First-principles data

* gaseous Ru(PF3)4, name: tetrakis(trifluorophosphine)ruthenium: binary-encounter-Bethe (BEB) theory on Hartree-Fock orbitals with an ωB97M-V threshold (remark: not checked against measurements; Hartree-Fock's electronic state may differ from DFT's) Maxwellian electron-impact ionization rate coefficient at T_e = 2 eV 3.5e-16 m³/s, Maxwellian electron-impact ionization rate coefficient at T_e = 3 eV 2.5e-15 m³/s, Maxwellian electron-impact ionization rate coefficient at T_e = 5 eV 1.7e-14 m³/s, Maxwellian electron-impact ionization rate coefficient at T_e = 10 eV 1.1e-13 m³/s
* gas-phase abstraction Ru(dmpd)2 + OH → Ru(CH3C(CH2)CHC(CH2)CH2)(dmpd) + H2O, dmpd: 2,4-dimethylpentadienyl: r²SCAN-D4//ωB97X-D3(BJ) (remark: the same calculation in ωB97M-V missed its lab check on activation energies) ΔH‡(298 K) relative to separated reactants on the doublet surface -52.2 kJ mol⁻¹
* GaZr in I4_1/amd, No. 141, r2SCAN structure: r²SCAN + Boltzmann transport with a constant relaxation time (remark: this method missed its lab check on Hall coefficients for a constant mean free path; the mean Hall coefficient's sign depends on the scattering that is assumed; so anisotropic that a polycrystal's value can lie far from the mean) ordinary low-field Hall coefficient R_H for B ∥ a at 295 K (negative for electrons) 0.703 ×10⁻¹⁰ m³/C, low-field ordinary R_H (295 K, H ∥ c) 0.917 ×10⁻¹⁰ m³/C, direction-averaged initial slope dρ_H/dB of the ordinary Hall resistivity at 295 K (negative if electron-like) 0.774 ×10⁻¹⁰ m³/C
* hydroxylated α-Al2O3(0001), with 15.3 bridging OH per nm², Al atom (bonded to F and 2 C, and to O of the surface) of intact adsorbed AlMe2F, coverage 0.73 per nm²: HSE06 ΔSCF on r²SCAN+rVV10 geometries (remark: not checked against measurements) core-level Al 2p3/2 binding-energy shift (relative to Al bonded to F and 2 C in gaseous AlMe2F) -2.83 eV
* O-deficient, Y-doped monoclinic HfO2 (P21/c), 6.25% of cation sites holding Y and 1.56% of O sites empty for charge neutrality, clamped to the polar phase's (001) plane at +1% biaxial strain, in its own lowest orientation, one quasi-random Hf30Y2O63 cell: r2SCAN (remark: not checked against measurements) ε_r^S (static, mean) 18.2, clamped out-of-plane static dielectric constant with the long axis normal to the film and the 2-fold axis in-plane 15.4, mean high-frequency relative permittivity 4.51, lowest principal static κ at fixed strain 15.1, intermediate principal static κ at fixed strain 19.7, maximum principal static dielectric constant, strain-clamped 19.9
* Ge in Fd-3m, No. 227, sodium interstitial at an intrinsic-type stacking fault with (111) fault plane, charge +1: r²SCAN (VASP) Bader charge on Na at the most stable fault site 0.8 e, minimum Na–Ge separation for the most stable site within the fault 2.734 Å, Bader charge on Na in the bulk-like region far from the fault 0.8 e, shortest Na–Ge bond length far from the fault 2.606 Å
* amorphous SiO2 with 4.1×10¹⁴ OH/cm², MoO2Cl2 adsorbed on a full inhibitor layer of butanoic acid (bound by nPrCOOH + OH* → C4H7O2* + H2O; 3.4 per nm²), 1.45 nm² cell, gas at 10 Pa: transition-state theory on ωB97M-V//r²SCAN+rVV10 (remark: not checked against measurements; one patch of a glass that a learned potential made; the slab has a lower form; with estimated vibrations) log10 θ_eq of the intact molecule at 400 °C, neglecting reactions -7.5
* one adsorbed Rh atom on the bare (110) surface of InP: transition-state theory on r²SCAN+rVV10 (remark: this method missed its lab check on barriers; it lies within the top layers, so is no ordinary adatom) adatom hop rate per path along the second-easiest diffusion direction at 25 °C 7.4e-14 s⁻¹, adatom hop rate per path along the second-easiest diffusion direction at 100 °C 9.6e-09 s⁻¹, adatom hop rate per path along the second-easiest diffusion direction at 250 °C 0.0065 s⁻¹, adatom hop rate per path along the second-easiest diffusion direction at 400 °C 11 s⁻¹
* adsorbed Ti(C6H6)2 on the Si-terminated (111) surface of C54-phase TiSi2 at a preadsorbed Si coverage of 17.6 atoms nm⁻², 1.82 nm² cell: rev-vdW-DF2 (remark: the layer is metastable) q_Bader(ads) 0.51 e, adsorption-induced work function change -1.27 eV, largest harmonic frequency of the adsorbed species 3127 1/cm
* GaAs (F-43m) with Se on 3.7% of the As sites (8.1×10²⁰ cm⁻³), periodic array of neutral dopants, at the undoped r2SCAN lattice, no spin-orbit coupling: HSE06 on r²SCAN geometries (remark: not checked against measurements; the Fermi level is uncertain; the sampled k-points may miss some valleys) Fermi level position above the CBM 0.867 eV
* amorphous InGaZnO4 with 6.9 OH per nm², reaction O-H* + Si(OEt)4 → O-Si(OEt)3* + EtOH (first ligand exchange), 1.16 nm² cell: HSE06-D3(BJ)//r²SCAN+rVV10 (remark: r2SCAN+rVV10 missed its lab check on barriers; a more strongly bound state lies off this path; one patch of a glass that a learned potential made) transition-state energy relative to the adsorbed state 0.69 eV
* near-interfacial V_O defect with one H atom added, a-HfO2 on a-InGaZnO4, 5.7 Å into the amorphous HfO2 from interface 1: HSE06 (remark: one site in one model; a metastable level; this method missed its lab check) Fermi level above the amorphous InGaZnO4 VBM at which charge states +2 and +1 have equal formation energy 1.25 eV